Crystal & Symmetry & Case & Theory & Remark & Result \\
\hline
Ru cluster with 3 atoms on H-covered Si(111), at one H per top Si atom & - & most stable isomer identified, with any surface reaction & rev-vdW-DF2 & the same calculation in r2SCAN+rVV10 missed its lab check; an atom lies within the surface; the lowest form lies wholly beneath the top layer; it reacts with the surface, and a lower structure may well be missing & energy gain per atom on clustering of isolated adatoms (positive if clustering is favorable) 0.72 eV \\
alpha-quartz SiO2 & - & C_{O}-F_{O} complex, net magnetization 0 μB (q = +3), 1 μB (q = +2) & r2SCAN meta-GGA & one charge is never the lowest (negative U); the pair isn't bound at some charges; an unsure charge correction; this method missed its lab check & triple donor level (+3/+2) above Ev 0.32 eV; triple donor level (+3/+2) below Ec 6.29 eV \\
a-In-Ga-O (cation ratio In:Ga = 1:2) & - & O atom (neighbours Ga at 1.82 Å (which has 5 O), Ga at 1.89 Å (5 O), Ga at 2.04 Å (5 O)), sample 3, generated by quenching, no defect introduced & r²SCAN ΔSCF & not checked against measurements; a learned potential made the glass & ΔEB(O 1s) with respect to the pristine-film O average -0.18 eV \\
bare, unpassivated (10-10) AlN & - & surface Al atom (bonded to 3 N, and to F of the adsorbate; level with the adsorbate-free surface's top heavy atom; one of 4 alike) beside reacted MoF6 (split into F4Mo (on Al and N) and 2 × F (on Al)), adsorbed at an areal density of 1.08/nm² & r²SCAN ΔSCF on r²SCAN+rVV10 geometries & its lab check passed, but had no case like this; other products may be lower & XPS chemical shift of Al 2p3/2 from the substrate component 0.57 eV; initial-state Al 2p3/2 chemical shift referenced to the substrate signal 0.27 eV; final-state contribution to the Al 2p3/2 core-level shift relative to the substrate peak 0.30 eV \\
Al3Hf & No. 139 & freestanding 1.88 nm (112) film, D0_22, 8 atomic layers thick, T = 300 K, transport along [11-1] & PBEsol on rescaled r²SCAN geometries & not checked against measurements & G_ball/W (ΔEF = -0.2 eV) 8.96 G₀/nm; G_ball/W (ΔEF = -0.1 eV) 8.31 G₀/nm; G_ball/W (ΔEF = +0.1 eV) 8.66 G₀/nm; G_ball/W (ΔEF = +0.2 eV) 8.15 G₀/nm \\
a-In-Ga-O (cation ratio In:Ga = 1:5) & - & O atom (bonded to 3 Ga; 3.25 Å from the defect) at an O vacancy (charge +2; the missing O was bonded to 3 Ga; nearest metals Ga at 1.8 Å, Ga at 1.9 Å, Ga at 3.3 Å, Ga at 3.5 Å and Ga at 3.6 Å) & r2SCAN meta-GGA & such values missed their lab check; a learned potential made the glass; includes a lasting rearrangement of the glass & ¹⁷O quadrupole coupling constant (C_Q) 7.40 MHz; asymmetry ηQ of the quadrupole coupling tensor 0.28 \\
anatase TiO2(001) ALD starting surface with 4.7 terminal hydroxyls (OH) per nm² & - & reaction O-H* + TiCp(OMe)3 → O-Ti(C5H5)(OMe)2* + MeOH (first ligand exchange), A = 1.28 nm² per surface cell & RPBE//r²SCAN+rVV10 & r2SCAN+rVV10 missed its lab check on barriers; a higher saddle may lie on the way; a lower path may exist & activation barrier relative to the adsorbed state -1.02 eV; ΔE‡ measured from the infinitely separated reactants 0.54 eV; reverse barrier height with respect to the products in their adsorbed state 0.01 eV; max(Ej − Ei) over all states i and later states j of the reaction path, including the desorbed state 1.55 eV \\
polar Pca2₁ phase of HfO2 with 6.25 cat.% Gd and compensating vacancies on 1.56% of O sites & - & (111) film under +3% biaxial strain, one quasirandom Hf30Gd2O63 supercell, lowest of the unconstrained polarization-reversal paths found, 32 f.u. reversed & r²SCAN+rVV10 & not checked against measurements & polarization switching barrier 23.5 meV per formula unit \\